Calculated properties

We ran r2SCAN+U on a (001) slab of BaF4MoO (space group #57) (a half layer of O termination above F, from the bulk band edges) and found that its electron affinity (EA) is 4.6 eV.
We ran r²SCAN on a (0001) slab of Ge3LaTi (space group #194) (a half layer of Ti termination above LaGe3) and found that its Ti surface-atom displacement along the outward normal, referenced to the slab center is -0.18 Å.
When a (10-11) slab of InMg2N (space group #194) (a half layer of N termination above In) is calculated with r²SCAN, the surface energy per unit area is 0.9 J/m2.
When Hg vacancy in HgBeSe2 (space group I-42d) is calculated with HSE, the (0/2+) CTL above the VBM is 0.46 eV, the (0/2+) CTL below the CBM is 1.40 eV, the (2−/0) CTL above the VBM is 0.58 eV and the (2−/0) CTL below the CBM is 1.28 eV.
We ran HSE on the N_O defect in Ba2NdO6Sb (space group #148) (remark: 4f levels left out) and found that its (2+/3+) CTL above the VBM is 0.38 eV, its (2+/3+) CTL below the CBM is 5.35 eV, its (0/2+) CTL above the VBM is 1.55 eV, its (0/2+) CTL below the CBM is 4.17 eV, its (−/0) CTL above the VBM is 2.25 eV and its (−/0) CTL below the CBM is 3.48 eV.
We ran HSE on a (012) slab of 4M-yttrium fluoroselenide (F termination above Se, from the bulk band edges) and found that its ionization potential is 6.3 eV.
We ran r²SCAN on a (110) slab of CdCu4Ho (space group #216) (HoCu2Cd termination above 2 Cu) and found that its E_vac − EF is 3.5 eV.
When LaPS4 (space group #142) is calculated with r2SCAN+rVV10, the formation energy per atom is -1.3 eV/atom.